DFT results

Compound & Space group & Functional & Calculated SOC-corrected minimum direct gap [eV] \\
\hline
Rb3TlBr4 & I4/mmm & r2SCAN+rVV10 & 3.18 \\